DFT results

Calculations on the reaction PH2* → PH* + H* on Al-terminated Ni2Al3(10-11) with rev-vdW-DF2 yield a phosphorus-hydrogen distance in the activated complex (bond being broken) of 1.80 Å, a ν‡ (magnitude of the imaginary frequency, fixed slab) of 1016 cm^-1, a q_ads(TS), net Bader charge of -1.34 e and a zero-point energy contribution to the forward activation barrier of -0.15 eV.